DFT results

r2SCAN run on tetragonal Ta2Ge in I4/mcm finished: highest phonon energy = 37 meV
r2SCAN run on tetragonal Pd4Au3In in I4/mmm finished: highest phonon energy = 23 meV
r2SCAN run on hexagonal LuCuIn in P-62m finished: highest phonon energy = 26 meV
r2SCAN run on D03 Cu3Al finished: highest phonon energy = 39 meV
PBEsol+SOC run on C15 HfW2 finished: highest phonon energy = 34 meV
r2SCAN run on tetragonal Sc5Sb4Te in I4/m finished: highest phonon energy = 29 meV
r2SCAN run on CaPd2Ge2 in I4/mmm finished: highest phonon energy = 29 meV
r2SCAN run on tetragonal TaMoC in P4/nmm finished: highest phonon energy = 84 meV
PBEsol+SOC run on tetragonal PtZn3 in I4/mmm finished: highest phonon energy = 27 meV
PBEsol on HSE06 bands+SOC run on MgGeP2 in I-42d, electrons finished: highest phonon energy = 51 meV
r2SCAN run on tetragonal MoRh2Zn in P4/mmm finished: highest phonon energy = 32 meV
PBEsol+SOC run on cubic HfNb15 in Pm-3m finished: highest phonon energy = 27 meV
r2SCAN run on orthorhombic Ni3Ge2 in Pmma finished: highest phonon energy = 44 meV
r2SCAN run on orthorhombic LaNiC2 in Amm2 finished: highest phonon energy = 170 meV
r2SCAN run on Sc2CoAl4Si2 in I4/mmm finished: highest phonon energy = 53 meV
r2SCAN run on cubic TaO in Pm-3m finished: highest phonon energy = 80 meV
r2SCAN run on hexagonal Ca2VIr3 in P6_3/mmc finished: highest phonon energy = 35 meV
r2SCAN run on cubic DyMg3 in Fm-3m finished: highest phonon energy = 31 meV
r2SCAN run on tetragonal La2Ni4GeP3 in P-4m2 finished: highest phonon energy = 38 meV
PBEsol+SOC run on trigonal InSnSb in P3m1 finished: highest phonon energy = 17 meV
PBEsol on HSE06 bands+SOC run on zinc-blende ZnS, positive charge carriers (holes) (remark: The power factor isn't converged with the carriers' mesh of wavevectors) finished: highest phonon energy = 42 meV
r2SCAN run on HfAsS in Immm finished: highest phonon energy = 42 meV
PBEsol on HSE06 bands+SOC run on CuAu-ordered Ga2AsP in P-4m2, holes finished: highest phonon energy = 45 meV
r2SCAN run on Cu7Ag in Pmmm finished: highest phonon energy = 32 meV